Electrons as charge carriers in rhombohedral BaZn(SeO<sub>4</sub>)<sub>2</sub> in R-3 was studied in HSE06 + spin-orbit coupling, where its S at carrier concentration 1e+18 cm⁻³ and T = 600 K equals -489 μV K⁻¹, its S at carrier concentration 1e+19 cm⁻³ and T = 600 K equals -294 μV K⁻¹ and its S at carrier concentration 1e+20 cm⁻³ and T = 600 K equals -122 μV K⁻¹.

Valence-band holes in tetragonal LaCuOTe in P4/nmm was studied in HSE06 + spin-orbit coupling, where its S at carrier concentration 1e+18 cm⁻³ and T = 600 K equals 537 μV K⁻¹, its S at carrier concentration 1e+19 cm⁻³ and T = 600 K equals 342 μV K⁻¹, its S at carrier concentration 1e+20 cm⁻³ and T = 600 K equals 169 μV K⁻¹ and its S at carrier concentration 1e+21 cm⁻³ and T = 600 K equals 66 μV K⁻¹.

Within r2SCAN + spin-orbit coupling, electrons as charge carriers in triclinic Ba<sub>3</sub>WO<sub>6</sub> in P-1 is found to have a S at carrier concentration 1e+18 cm⁻³ and T = 600 K of -662 μV K⁻¹, a S at carrier concentration 1e+19 cm⁻³ and T = 600 K of -464 μV K⁻¹, a S at carrier concentration 1e+20 cm⁻³ and T = 600 K of -270 μV K⁻¹ and a S at carrier concentration 1e+21 cm⁻³ and T = 600 K of -106 μV K⁻¹.

Within r2SCAN + spin-orbit coupling, electrons as charge carriers in orthorhombic YAuO<sub>3</sub> in Pbcm is found to have a S at carrier concentration 1e+18 cm⁻³ and T = 600 K of -796 μV K⁻¹, a S at carrier concentration 1e+19 cm⁻³ and T = 600 K of -598 μV K⁻¹, a S at carrier concentration 1e+20 cm⁻³ and T = 600 K of -400 μV K⁻¹ and a S at carrier concentration 1e+21 cm⁻³ and T = 600 K of -203 μV K⁻¹.

Within r2SCAN + spin-orbit coupling, holes in MgGa2TiO6 in R3 is found to have a S at carrier concentration 1e+18 cm⁻³ and T = 600 K of 853 μV K⁻¹, a S at carrier concentration 1e+19 cm⁻³ and T = 600 K of 655 μV K⁻¹, a S at carrier concentration 1e+20 cm⁻³ and T = 600 K of 457 μV K⁻¹ and a S at carrier concentration 1e+21 cm⁻³ and T = 600 K of 265 μV K⁻¹.

Within r2SCAN + spin-orbit coupling, valence-band holes in trigonal ordered W<sub>0.75</sub>Mo<sub>0.25</sub>Te<sub>1.5</sub>Se<sub>0.5</sub> in P3m1 (remark: The undoped crystal's own electrons and holes change the coefficient by 10 μV/K or more up to 10¹⁹ per cm³ at 300 K, up to 10¹⁹ at 600 K and up to 10²⁰ at 900 K, and the second set's often at heavier doping and lower temperature too. Those values, of which some even have their sign reversed, hang on the gap, and on giving electrons and holes the same relaxation time. r2SCAN usually makes a gap too narrow. HSE06 gives these bands a gap of 0.30 eV) is found to have a S at carrier concentration 1e+18 cm⁻³ and T = 600 K of -34 μV K⁻¹, a S at carrier concentration 1e+19 cm⁻³ and T = 600 K of 51 μV K⁻¹, a S at carrier concentration 1e+20 cm⁻³ and T = 600 K of 130 μV K⁻¹ and a S at carrier concentration 1e+21 cm⁻³ and T = 600 K of 63 μV K⁻¹.

Within r2SCAN + spin-orbit coupling, electrons as charge carriers in triclinic Mg<sub>2</sub>Ta<sub>2</sub>O<sub>7</sub> in P-1 is found to have a S at carrier concentration 1e+18 cm⁻³ and T = 600 K of -737 μV K⁻¹, a S at carrier concentration 1e+19 cm⁻³ and T = 600 K of -539 μV K⁻¹, a S at carrier concentration 1e+20 cm⁻³ and T = 600 K of -343 μV K⁻¹ and a S at carrier concentration 1e+21 cm⁻³ and T = 600 K of -163 μV K⁻¹.

Electrons in Mg2(PO4)Cl in Pna21 was studied in r2SCAN + spin-orbit coupling, where its S at carrier concentration 1e+18 cm⁻³ and T = 600 K equals -475 μV K⁻¹, its S at carrier concentration 1e+19 cm⁻³ and T = 600 K equals -280 μV K⁻¹ and its S at carrier concentration 1e+20 cm⁻³ and T = 600 K equals -112 μV K⁻¹.

Within r2SCAN + spin-orbit coupling, valence-band holes in monoclinic Al<sub>2</sub>Si<sub>2</sub>O<sub>7</sub> in C2/m is found to have a S at carrier concentration 1e+18 cm⁻³ and T = 600 K of 850 μV K⁻¹, a S at carrier concentration 1e+19 cm⁻³ and T = 600 K of 652 μV K⁻¹, a S at carrier concentration 1e+20 cm⁻³ and T = 600 K of 453 μV K⁻¹ and a S at carrier concentration 1e+21 cm⁻³ and T = 600 K of 256 μV K⁻¹.

Within r2SCAN + spin-orbit coupling, valence-band holes in tetragonal LiSiBO<sub>4</sub> in I-4 is found to have a S at carrier concentration 1e+18 cm⁻³ and T = 600 K of 857 μV K⁻¹, a S at carrier concentration 1e+19 cm⁻³ and T = 600 K of 659 μV K⁻¹, a S at carrier concentration 1e+20 cm⁻³ and T = 600 K of 461 μV K⁻¹ and a S at carrier concentration 1e+21 cm⁻³ and T = 600 K of 266 μV K⁻¹.

Within HSE06 + spin-orbit coupling, valence-band holes in KZn4Sb3O12 in R3 (remark: The holes are so heavy that they may hop rather than move in bands, which the calculation assumes) is found to have a S at carrier concentration 1e+18 cm⁻³ and T = 600 K of 857 μV K⁻¹, a S at carrier concentration 1e+19 cm⁻³ and T = 600 K of 658 μV K⁻¹, a S at carrier concentration 1e+20 cm⁻³ and T = 600 K of 460 μV K⁻¹ and a S at carrier concentration 1e+21 cm⁻³ and T = 600 K of 262 μV K⁻¹.

Within r2SCAN + spin-orbit coupling, electrons as charge carriers in orthorhombic Cd<sub>2</sub>SnO<sub>4</sub> in Pbam is found to have a S at carrier concentration 1e+18 cm⁻³ and T = 600 K of -367 μV K⁻¹, a S at carrier concentration 1e+19 cm⁻³ and T = 600 K of -181 μV K⁻¹ and a S at carrier concentration 1e+20 cm⁻³ and T = 600 K of -56 μV K⁻¹.

Within r2SCAN + spin-orbit coupling, electrons as charge carriers in triclinic Ag<sub>9</sub>BS<sub>6</sub> in P1 (remark: The undoped crystal's own electrons and holes change the coefficient by 10 μV/K or more up to 10¹⁸ per cm³ at 900 K, and the second set's often at heavier doping and lower temperature too. Those values hang on the gap, and on giving electrons and holes the same relaxation time. r2SCAN usually makes a gap too narrow. HSE06 gives these bands a gap of 1.17 eV) is found to have a S at carrier concentration 1e+18 cm⁻³ and T = 600 K of -360 μV K⁻¹, a S at carrier concentration 1e+19 cm⁻³ and T = 600 K of -178 μV K⁻¹ and a S at carrier concentration 1e+20 cm⁻³ and T = 600 K of -60 μV K⁻¹.

Within HSE06 + spin-orbit coupling, electrons in SiSeS in C2/m is found to have a S at carrier concentration 1e+18 cm⁻³ and T = 600 K of -612 μV K⁻¹, a S at carrier concentration 1e+19 cm⁻³ and T = 600 K of -414 μV K⁻¹, a S at carrier concentration 1e+20 cm⁻³ and T = 600 K of -222 μV K⁻¹ and a S at carrier concentration 1e+21 cm⁻³ and T = 600 K of -77 μV K⁻¹.

Electrons as charge carriers in orthorhombic BaTe<sub>2</sub> in Pnma was studied in HSE06 + spin-orbit coupling, where its S at carrier concentration 1e+18 cm⁻³ and T = 600 K equals -583 μV K⁻¹, its S at carrier concentration 1e+19 cm⁻³ and T = 600 K equals -394 μV K⁻¹, its S at carrier concentration 1e+20 cm⁻³ and T = 600 K equals -201 μV K⁻¹ and its S at carrier concentration 1e+21 cm⁻³ and T = 600 K equals -52 μV K⁻¹.

Within r2SCAN + spin-orbit coupling, valence-band holes in orthorhombic CsNaTiO<sub>3</sub> in Cmcm is found to have a S at carrier concentration 1e+18 cm⁻³ and T = 600 K of 786 μV K⁻¹, a S at carrier concentration 1e+19 cm⁻³ and T = 600 K of 587 μV K⁻¹, a S at carrier concentration 1e+20 cm⁻³ and T = 600 K of 389 μV K⁻¹ and a S at carrier concentration 1e+21 cm⁻³ and T = 600 K of 194 μV K⁻¹.

Electrons as charge carriers in orthorhombic BaCaSn in Pnma was studied in r2SCAN + spin-orbit coupling (remark: The undoped crystal's own electrons and holes change the coefficient by 10 μV/K or more up to 10¹⁸ per cm³ at 600 K and up to 10¹⁹ at 900 K, and the second set's often at heavier doping and lower temperature too. Those values hang on the gap, and on giving electrons and holes the same relaxation time. r2SCAN usually makes a gap too narrow. HSE06 gives these bands a gap of 0.57 eV), where its S at carrier concentration 1e+18 cm⁻³ and T = 600 K equals -354 μV K⁻¹, its S at carrier concentration 1e+19 cm⁻³ and T = 600 K equals -275 μV K⁻¹, its S at carrier concentration 1e+20 cm⁻³ and T = 600 K equals -123 μV K⁻¹ and its S at carrier concentration 1e+21 cm⁻³ and T = 600 K equals -72 μV K⁻¹.

Holes in LaAgF4 in P4/mmm was studied in r2SCAN + spin-orbit coupling (remark: The holes are so heavy that they may hop rather than move in bands, which the calculation assumes), where its S at carrier concentration 1e+18 cm⁻³ and T = 600 K equals 859 μV K⁻¹, its S at carrier concentration 1e+19 cm⁻³ and T = 600 K equals 661 μV K⁻¹, its S at carrier concentration 1e+20 cm⁻³ and T = 600 K equals 462 μV K⁻¹ and its S at carrier concentration 1e+21 cm⁻³ and T = 600 K equals 263 μV K⁻¹.

Electrons in tetragonal CsAuCl3 perovskite in I4/mmm was studied in r2SCAN + spin-orbit coupling (remark: The undoped crystal's own electrons and holes change the coefficient by 10 μV/K or more up to 10¹⁸ per cm³ at 600 K and up to 10¹⁹ at 900 K, and the second set's often at heavier doping and lower temperature too. Those values hang on the gap, and on giving electrons and holes the same relaxation time. r2SCAN usually makes a gap too narrow. HSE06 gives these bands a gap of 0.94 eV), where its S at carrier concentration 1e+18 cm⁻³ and T = 600 K equals -364 μV K⁻¹, its S at carrier concentration 1e+19 cm⁻³ and T = 600 K equals -379 μV K⁻¹, its S at carrier concentration 1e+20 cm⁻³ and T = 600 K equals -187 μV K⁻¹ and its S at carrier concentration 1e+21 cm⁻³ and T = 600 K equals -38 μV K⁻¹.

Valence-band holes in monoclinic CoPSe in P2<sub>1</sub>/c was studied in HSE06 + spin-orbit coupling, where its S at carrier concentration 1e+18 cm⁻³ and T = 600 K equals 517 μV K⁻¹, its S at carrier concentration 1e+19 cm⁻³ and T = 600 K equals 321 μV K⁻¹, its S at carrier concentration 1e+20 cm⁻³ and T = 600 K equals 144 μV K⁻¹ and its S at carrier concentration 1e+21 cm⁻³ and T = 600 K equals 39 μV K⁻¹.

Within r2SCAN + spin-orbit coupling, electrons as charge carriers in orthorhombic YOF in Fddd is found to have a S at carrier concentration 1e+18 cm⁻³ and T = 600 K of -512 μV K⁻¹, a S at carrier concentration 1e+19 cm⁻³ and T = 600 K of -316 μV K⁻¹ and a S at carrier concentration 1e+20 cm⁻³ and T = 600 K of -138 μV K⁻¹.

Within r2SCAN + spin-orbit coupling, electrons in CrB-type SrSi in Cmcm (remark: The undoped crystal's own electrons and holes change the coefficient by 10 μV/K or more up to 10²¹ per cm³ at 300 K, up to 10²¹ at 600 K and up to 10²¹ at 900 K, and the second set's often at heavier doping and lower temperature too. Those values, of which some even have their sign reversed, hang on the overlap, and on giving electrons and holes the same relaxation time. r2SCAN can close a real gap) is found to have a S at carrier concentration 1e+18 cm⁻³ and T = 600 K of -2 μV K⁻¹, a S at carrier concentration 1e+19 cm⁻³ and T = 600 K of -2 μV K⁻¹, a S at carrier concentration 1e+20 cm⁻³ and T = 600 K of -2 μV K⁻¹ and a S at carrier concentration 1e+21 cm⁻³ and T = 600 K of -10 μV K⁻¹.

Electrons as charge carriers in tetragonal Sr<sub>3</sub>TiO<sub>5</sub> in I4/mcm was studied in r2SCAN + spin-orbit coupling, where its S at carrier concentration 1e+18 cm⁻³ and T = 600 K equals -700 μV K⁻¹, its S at carrier concentration 1e+19 cm⁻³ and T = 600 K equals -502 μV K⁻¹, its S at carrier concentration 1e+20 cm⁻³ and T = 600 K equals -307 μV K⁻¹ and its S at carrier concentration 1e+21 cm⁻³ and T = 600 K equals -134 μV K⁻¹.

Within HSE06 + spin-orbit coupling, valence-band holes in rock-salt NaF (remark: The holes are so heavy that they may hop rather than move in bands, which the calculation assumes) is found to have a S at carrier concentration 1e+18 cm⁻³ and T = 600 K of 902 μV K⁻¹, a S at carrier concentration 1e+19 cm⁻³ and T = 600 K of 704 μV K⁻¹, a S at carrier concentration 1e+20 cm⁻³ and T = 600 K of 506 μV K⁻¹ and a S at carrier concentration 1e+21 cm⁻³ and T = 600 K of 313 μV K⁻¹.

Within HSE06 + spin-orbit coupling, valence-band holes in monoclinic Na<sub>2</sub>HPO<sub>4</sub> in P2<sub>1</sub>/c (remark: The holes are so heavy that they may hop rather than move in bands, which the calculation assumes) is found to have a S at carrier concentration 1e+18 cm⁻³ and T = 600 K of 842 μV K⁻¹, a S at carrier concentration 1e+19 cm⁻³ and T = 600 K of 643 μV K⁻¹, a S at carrier concentration 1e+20 cm⁻³ and T = 600 K of 444 μV K⁻¹ and a S at carrier concentration 1e+21 cm⁻³ and T = 600 K of 244 μV K⁻¹.

Within r2SCAN + spin-orbit coupling, n-type conduction in Cu2HgSnTe2Se2 in C2 (remark: The undoped crystal's own electrons and holes change the coefficient by 10 μV/K or more up to 10¹⁹ per cm³ at 300 K, up to 10¹⁹ at 600 K and up to 10²⁰ at 900 K, and the second set's often at heavier doping and lower temperature too. Those values hang on the overlap, and on giving electrons and holes the same relaxation time. r2SCAN can close a real gap. HSE06 gives these bands a gap of 0.27 eV) is found to have a S at carrier concentration 1e+18 cm⁻³ and T = 600 K of -71 μV K⁻¹, a S at carrier concentration 1e+19 cm⁻³ and T = 600 K of -86 μV K⁻¹ and a S at carrier concentration 1e+20 cm⁻³ and T = 600 K of -95 μV K⁻¹.

Within HSE06 + spin-orbit coupling, valence-band holes in orthorhombic BaGa<sub>4</sub>O<sub>7</sub> in Pmn2<sub>1</sub> is found to have a S at carrier concentration 1e+18 cm⁻³ and T = 600 K of 757 μV K⁻¹, a S at carrier concentration 1e+19 cm⁻³ and T = 600 K of 558 μV K⁻¹, a S at carrier concentration 1e+20 cm⁻³ and T = 600 K of 361 μV K⁻¹ and a S at carrier concentration 1e+21 cm⁻³ and T = 600 K of 167 μV K⁻¹.

Electrons as charge carriers in orthorhombic CaTi<sub>2</sub>O<sub>5</sub> in Pbam was studied in r2SCAN + spin-orbit coupling, where its S at carrier concentration 1e+18 cm⁻³ and T = 600 K equals -757 μV K⁻¹, its S at carrier concentration 1e+19 cm⁻³ and T = 600 K equals -559 μV K⁻¹, its S at carrier concentration 1e+20 cm⁻³ and T = 600 K equals -361 μV K⁻¹ and its S at carrier concentration 1e+21 cm⁻³ and T = 600 K equals -164 μV K⁻¹.

Within r2SCAN + spin-orbit coupling, electrons as charge carriers in trigonal Bi<sub>2</sub>Sn<sub>2</sub>Se<sub>5</sub> in P-3m1 (remark: The undoped crystal's own electrons and holes change the coefficient by 10 μV/K or more up to 10¹⁹ per cm³ at 300 K, up to 10²⁰ at 600 K and up to 10²⁰ at 900 K, and the second set's often at heavier doping and lower temperature too. Those values, of which some even have their sign reversed, hang on the gap, and on giving electrons and holes the same relaxation time. r2SCAN usually makes a gap too narrow. HSE06 gives these bands a gap of 0.14 eV) is found to have a S at carrier concentration 1e+18 cm⁻³ and T = 600 K of 114 μV K⁻¹, a S at carrier concentration 1e+19 cm⁻³ and T = 600 K of 83 μV K⁻¹ and a S at carrier concentration 1e+20 cm⁻³ and T = 600 K of -91 μV K⁻¹.

Valence-band holes in orthorhombic CaCuScSeS<sub>2</sub> in Cmcm was studied in HSE06 + spin-orbit coupling, where its S at carrier concentration 1e+18 cm⁻³ and T = 600 K equals 623 μV K⁻¹, its S at carrier concentration 1e+19 cm⁻³ and T = 600 K equals 426 μV K⁻¹, its S at carrier concentration 1e+20 cm⁻³ and T = 600 K equals 242 μV K⁻¹ and its S at carrier concentration 1e+21 cm⁻³ and T = 600 K equals 94 μV K⁻¹.

Within r2SCAN + spin-orbit coupling, valence-band holes in triclinic Rb<sub>2</sub>UO<sub>2</sub>Cl<sub>4</sub>·2H<sub>2</sub>O in P-1 (remark: The holes are so heavy that they may hop rather than move in bands, which the calculation assumes) is found to have a S at carrier concentration 1e+18 cm⁻³ and T = 600 K of 734 μV K⁻¹, a S at carrier concentration 1e+19 cm⁻³ and T = 600 K of 536 μV K⁻¹, a S at carrier concentration 1e+20 cm⁻³ and T = 600 K of 337 μV K⁻¹ and a S at carrier concentration 1e+21 cm⁻³ and T = 600 K of 133 μV K⁻¹.

Within HSE06 + spin-orbit coupling, valence-band holes in α-Y<sub>2</sub>Si<sub>2</sub>O<sub>7</sub> (remark: The holes are so heavy that they may hop rather than move in bands, which the calculation assumes) is found to have a S at carrier concentration 1e+18 cm⁻³ and T = 600 K of 765 μV K⁻¹, a S at carrier concentration 1e+19 cm⁻³ and T = 600 K of 566 μV K⁻¹, a S at carrier concentration 1e+20 cm⁻³ and T = 600 K of 368 μV K⁻¹ and a S at carrier concentration 1e+21 cm⁻³ and T = 600 K of 170 μV K⁻¹.